Simulation summary

Calculations on the gas-phase dissociation GeHMe⁻ → GeMe⁻ + H with ωB97M-V//ωB97X-D3(BJ) (remark: not checked against measurements) yield a dissociation energy at 0 K of 2.88 eV.

With ωB97M-V//ωB97X-D3(BJ), we obtain for the fragmentation pathway [MoSF]⁺ → MoS + [F]⁺ (gas phase) (remark: not checked against measurements) a dissociation energy at 0 K of 14.66 eV.

With ωB97M-V//ωB97X-D3(BJ), we obtain for the fragmentation pathway [VO$_{2}$]⁺ → VO + [O]⁺ (gas phase) (remark: not checked against measurements; unsure, as CCSD(T) disagrees; the double hybrid and the other functionals disagree) a dissociation energy at 0 K of 10.37 eV.

Calculations on the gas-phase dissociation AlCpCl⁺ → AlCp⁺ + Cl with ωB97M-V//ωB97X-D3(BJ) (remark: not checked against measurements) yield a dissociation energy at 0 K of 4.57 eV.